First-principles data

* clean (110) surface of tungsten, surface W atom (bonded to 10 W, and to S of the adsorbate; 0.1 Å above the adsorbate-free surface's top heavy atom; one of 2 alike) beside intact adsorbed MeSH, surface coverage 0.88 nm⁻²: r²SCAN on r²SCAN+rVV10 geometries (remark: at best metastable, as a reacted form is lower) Bader charge of W (ground state) 0.13 e, Bader charge of W (with the core hole, counting its charge) -0.46 e